First-principles data

Si atom occupying an Nb site in amorphous NbN, mean over sites | PBEsol on r2SCAN geometries (remark: not checked against measurements; a learned potential made the glass) | substitution energy (against bulk Si and bulk Nb): 1.96 eV